Simulation summary

compound & symmetry & system & method & remark & substitution energy [eV] \\
\hline
Hf₂GeSb & P6₃/mmc & substitutional Bi impurity at the Ge site (BiGe), on 1 of 8 sublattice sites & PET-OMAD-S (machine-learned potential) & - & 1.80 \\
Ni2GaSi & P4/mmm & Zn substituting for Ni, 1 in 16 & r2SCAN meta-GGA & - & 2.24 \\
rock-salt SnSe & Fm-3m & Li substituting for Sn, 1 in 16 & r2SCAN+rVV10+SOC & doubtful & -1.57 \\
Hf₄SiC₂ & P2₁/m & substitutional Ge impurity at the C site (GeC), on 1 of 8 sublattice sites & r2SCAN meta-GGA & - & 2.50 \\
YScZn₆ & P4/mmm & substitutional Hg impurity at the Zn site (HgZn) (next to 8 Zn), on 1 of 24 sublattice sites & HSE06 hybrid DFT & - & 0.13 \\
PdSe2 & Pa-3 & Na substituting for Pd, 1 in 8 & optB88-vdW & doubtful: it includes the strain energy of another functional's geometry & -1.03 \\
B20 NiSi & P213 & Bi substituting for Si, 1 in 16 & DFT (PBEsol) & - & 3.23 \\
KInH & R-3m & Na substituting for K, 1 in 8 & HSE06 hybrid DFT & doubtful: it includes the strain energy of another functional's geometry & 0.35 \\
TiS₃ & P2₁/m & substitutional Te impurity at the S site (TeS) (site 2 of 3), on 1 of 24 sublattice sites & SCAN & doubtful: it includes the strain energy of another functional's geometry & 0.85 \\
Ti2RuZn & P4/mmm & Al substituting for Zn, 1 in 8 & r2SCAN meta-GGA & - & -0.29 \\
PdIn & Pm-3m & Ru substituting for Pd, 1 in 16 & DFT (PBEsol) & - & 1.16 \\
K₂Zn₃O₄ & C2/c & substitutional N impurity at the O site (NO) (site 1 of 2), on 1 of 16 sublattice sites & SevenNet-0+D3(BJ) (machine-learned potential) & - & 3.92 \\
In₄Ga₃Sb₇ & R3 & substitutional S impurity at the Sb site (SSb) (site 2 of 3), on 1 of 14 sublattice sites & DFT (PBEsol) & doubtful & -0.38 \\
TiSi₄TaC₆ & P3m1 & substitutional P impurity at the Si site (PSi) (site 1 of 4), on 1 of 16 sublattice sites & MACE-MPA-0 (machine-learned potential) & - & 0.69 \\
TlSe-type InGaTe2 & I4/mcm & Co substituting for In, 1 in 8 & r2SCAN+rVV10 & doubtful: the cell's symmetry or starting geometry may have kept it from a lower structure & 3.00 \\
InGaZnO₄ & R3m & substitutional Rh impurity at the Zn site (RhZn), on 1 of 7 sublattice sites & HSE06 hybrid DFT & doubtful: it includes the strain energy of another functional's geometry & 3.66 \\
MgCoGe & P4/nmm & Ir substituting for Co, 1 in 8 & HSE06 hybrid DFT & - & -1.23 \\
TiCu₂Al & Fm3̄m & substitutional Sn impurity at the Al site (SnAl), on 1 of 8 sublattice sites & DFT-LDA & doubtful: it includes the strain energy of another functional's geometry & 0.77 \\
Al₂S₂ClBr & Cm & substitutional N impurity at the S site (NS) (site 2 of 2), on 1 of 12 sublattice sites & r2SCAN+rVV10 & - & 2.35 \\
L12 TiAl3 & Pm-3m & Nb substituting for Ti, 1 in 8 & r2SCAN+D3(BJ)-ATM & - & 0.40 \\
LaCu₂Al₃ & P6/mmm & substitutional Ag impurity at the Cu site (AgCu), on 1 of 18 sublattice sites & r2SCAN-L & doubtful: it includes the strain energy of another functional's geometry & 0.41 \\
monoclinic HfMo₂O₈ & C2/c & substitutional vanadium impurity at the Mo site, on 1 of 8 sublattice sites & HSE06 hybrid DFT & - & 0.85 \\
rock-salt TaC & - & substitutional As impurity at the Ta site (AsTa), on 1 of 27 sublattice sites & r2SCAN+SOC & - & 5.14 \\
Ga₆N₂P₃As & P3m1 & substitutional Si impurity at the As site (SiAs), on 1 of 4 sublattice sites & r2SCAN+rVV10 & - & 1.13 \\
Zr6MoAg & C2/m & Pb substituting for Mo, 1 in 4 & r2SCAN+SOC & doubtful: it includes the strain energy of another functional's geometry & -0.80 \\
Ti₃Ni₄ & R3̄ & substitutional Rh impurity at the Ni site (RhNi) (14-fold site), on 1 of 16 sublattice sites & TM & doubtful: it includes the strain energy of another functional's geometry & -0.92 \\
Mg₂AuIn & P4/mmm & substitutional Ge impurity at the In site (GeIn), on 1 of 8 sublattice sites & DFT (PBEsol) & doubtful & 0.15 \\
Hf3Zr4TiN8 & R-3m & S substituting for N (next to 3 Hf and 3 Zr), 1 in 16 & SevenNet-0 (machine-learned potential) & - & 2.17 \\
Bi₁₂SnO₂₀ & I23 & substitutional Se impurity at the O site (SeO) (3-fold site), on 1 of 20 sublattice sites & HSE06 hybrid DFT & - & 1.97 \\
Sc₉Ga₃O₂ & P3̄m1 & substitutional Zn impurity at the Ga site (ZnGa) (site 2 of 2), on 1 of 6 sublattice sites & PET-MAD-S 1.6 (machine-learned potential) & - & 0.82 \\
CdHg₃ZnSe₅ & Imm2 & substitutional Bi impurity at the Se site (BiSe) (site 4 of 5), on 1 of 15 sublattice sites & r2SCAN meta-GGA & - & 2.20 \\
CuInCrS₄ & Imma & substitutional Ag impurity at the Cu site (AgCu), on 1 of 4 sublattice sites & HSE06 hybrid DFT & - & 0.49 \\